Simulation summary

Task: estimate the DFT-PBE result for CsGeI3 (P4/mbm) (on the lattice of CsSnI3).
Answer: effective mass of electrons 0.17 m₀